Simulation summary

bare W(100), one impact of a neutral 15 eV He atom, incident along the normal, on a line that passes 1.08 Å from W at the top and 1.44 Å from W 1.5 Å below the top, slab at 0 K, at the moment of the greatest force on the projectile
functional: RPBE on r2SCAN geometries
remark: not checked against measurements; one trajectory, not a mean
potential energy change ΔE_pot from the resting slab and far-off projectile: 12.27 eV

Pt(111) without adsorbates, one impact of a neutral 14.3 eV Xe atom, incident at 45° from the normal, on a line that passes 1.84 Å from Pt at the top and 1.91 Å from Pt at the top, slab at 0 K, at the moment of the greatest force on the projectile
functional: r2SCAN
remark: not checked against measurements; one trajectory, not a mean
potential energy change ΔE_pot from the resting slab and far-off projectile: 4.85 eV